First-principles data

When intermetallic Ru₆Pt₆CuNi₃ in Fmm2 is calculated with SevenNet-l3i5 (machine-learned potential), the lowest ω_opt(Γ) (< 0 if imaginary) is 70.22 cm-1.